Within EAM (force field), CuNi3 (Pm-3m) is found to have a ΔE_mix vs. Fm-3m Ni and Fm-3m Cu of 21.25 meV/atom.